amorphous Ga-Zn oxide (Ga:Zn = 5:1), O atom (bonded to 3 Ga at 1.88 to 1.91 Å), defect-free, quenched sample 5 by r²SCAN with semicore states (remark: such values missed their lab check; a learned potential made the glass) → quadrupole coupling C_Q of ¹⁷O 6.09 MHz
CHCHCCHC* on Si-terminated HfSi(210) (cell axes b < c < a) by rev-vdW-DF2 (remark: this method missed its lab check) → formation energy (against CH4(g) and H2(g)) 5.45 eV
a 5-atom Mn cluster on hydroxylated monoclinic HfO2(-111), with 2.3 terminal OH and 2.3 bridging OH per nm², lowest heaped or upright form by r²SCAN+rVV10 → shortest Mn-Mn distance within the cluster 2.46 Å, shortest distance to a surface O atom 2.02 Å, net Bader charge on the cluster 1.05 e, net Hirshfeld spin moment on the cluster 5.0 μB, adhesion energy against the free cluster frozen in this shape (positive if bound) 4.34 eV
the reaction HCl* → Cl* + H* on Al-terminated Al3Ta(110) precovered with 8.6 Cl per nm², 1.4 nm² cell by harmonic transition-state theory on rev-vdW-DF2 (remark: this method missed its lab check on clean surfaces' barriers; the layer has a lower arrangement that the search missed; the surface itself rearranges; may include a further rebuilding of the surface) → log10 of the reaction probability per collision from the gas (300 °C, if the layer doesn't block it) -6.0